Computed values

Calculations on Cu2CdSnO4 (C2/m) (+1.5% biaxial strain in the (001) plane) with r2SCAN meta-GGA yield a unit-cell parameter a of 11.97 Å, a unit-cell parameter b of 3.307 Å, a c of 5.860 Å, a ρ of 6.179 g/cm3, a ⟨d_NN⟩ of 1.932 Å and a minimum first-shell distance around Sn of 2.043 Å.
With GGA-PBEsol, we obtain for β-tin (+1% biaxial strain parallel to (110), zero out-of-plane strain) a density of electronic states g(E) within roughly 0.2 eV on either side of the Fermi level of 0.485 states/eV per atom, a Fermi velocity averaged over the Fermi surface of 12.61 10⁵ m/s, an energy difference ΔE with respect to the unstrained lattice of 2.137 meV per atom and an average in-plane stress (tensile positive) of 1.241 GPa.